Computed values

With DFT (r2SCAN), we obtain for triclinic Ag₄Zn₃Al₂ intermetallic (P1̄) an elastic constant (C45) of 5.6 GPa, an elastic constant (C46) of -8.9 GPa and an elastic constant (C56) of 1.1 GPa.